{"formula": "tetragonal Be2 La1 Mn2", "sg": "I4/mmm, #139", "xc": "DFT (r2SCAN)", "magnetic moment [μB/atom]": 0.00}
{"formula": "monoclinic Co1 Na1 Ni2 O6", "sg": "C2/m, #12", "xc": "r2SCAN+rVV10", "magnetic moment [μB/atom]": 0.00}
{"formula": "rhombohedral Fe1 Ni2 O6 Os1", "sg": "R3, #146", "xc": "r2SCAN+U", "magnetic moment [μB/atom]": 0.20}
{"formula": "triclinic K1 Mo2 S4", "sg": "P1̄, #2", "xc": "r2SCAN+rVV10", "magnetic moment [μB/atom]": 0.00}
{"formula": "CuWO4", "sg": "P-1", "xc": "DFT (PBE)", "magnetic moment [μB/atom]": 0.00}
{"formula": "monoclinic Br2 F4 Pb1 Sn2", "sg": "C2/m, #12", "xc": "r2SCAN+rVV10", "magnetic moment [μB/atom]": 0.00}
{"formula": "monoclinic H3 Ni2 O4", "sg": "Cm, #8", "xc": "r2SCAN+rVV10", "remark": "the magnetic order is undecided", "magnetic moment [μB/atom]": 0.00}
{"formula": "tetragonal Co1 P1 Re1 Tc1", "sg": "I4̄, #82", "xc": "DFT (r2SCAN)", "remark": "the magnetic order is undecided", "magnetic moment [μB/atom]": 0.00}
{"formula": "tetragonal Au2 Be1", "sg": "I4/mmm, #139", "xc": "DFT (r2SCAN)", "magnetic moment [μB/atom]": 0.00}
{"formula": "ZnAl2S4", "sg": "R-3m", "xc": "r2SCANh", "magnetic moment [μB/atom]": 0.00}
{"formula": "orthorhombic Ba1 Cl1 I1", "sg": "Pnma, #62", "xc": "DFT (PBE)", "magnetic moment [μB/atom]": 0.00}
{"formula": "tetragonal B1 Ta2", "sg": "I4/mcm, #140", "xc": "DFT (r2SCAN)", "magnetic moment [μB/atom]": 0.00}
{"formula": "tetragonal Cs1 Cu2 Na1 Se4", "sg": "P4̄2₁m, #113", "xc": "r2SCAN+rVV10", "magnetic moment [μB/atom]": 0.00}
{"formula": "cubic In1 N1 Ti3", "sg": "Pm3̄m, #221", "xc": "DFT (r2SCAN)", "magnetic moment [μB/atom]": 0.00}
{"formula": "Na2FeAuF6", "sg": "I4/mmm", "xc": "r2SCAN+U", "magnetic moment [μB/atom]": 0.00}
{"formula": "Heusler ScPd₂Sn", "sg": "Fm3̄m, #225", "xc": "DFT (r2SCAN)", "magnetic moment [μB/atom]": 0.00}